Simulation summary

At the r2SCAN meta-GGA level, SrSiO3 (Pna21) shows an electron effective mass m* of 0.52 m₀.